Computed values

When a Pd_Zn center in zincite (ZnO) (charge +1, spin 3/2, about C3v symmetry, nucleus: Zn with 4 O at 1.96 to 2.01 Å, 3.29 Å from the atom with the most spin, mean of 3 alike) is calculated with DD-PBE0 on HSE06 geometries, the ⁶⁷Zn electric quadrupole coupling e²qQ/h is 9.47 MHz and the ∫(ρ↑ − ρ↓) dV over the atom's Voronoi cell is 0.003 electrons.